Simulation summary

Calculations on CoGe2PdPt6Si2 (space group No. 6) (1 + 1 superlattice) with DFT-PBEsol yield a volume of 14.4 Å^3/atom. Calculations on MgZnSe2 (space group P-421m) (2 + 2 superlattice) with DFT-HSE06 yield a volume of 25.8 Å^3/atom.